{"compound": "Ge1 S4 Sb2", "space_group": "R3m, no. 160", "system": "+0.8% equibiaxial strain in (0001)", "method": "rev-vdW-DF2", "a [Å]": 3.893, "cell length c [Å]": 37.40, "ρ [g/cm³]": 4.509, "average distance from each atom to its closest neighbor [Å]": 2.668, "shortest S nearest-neighbour distance [Å]": 2.536, "first-shell S bond distance (max.) [Å]": 2.922}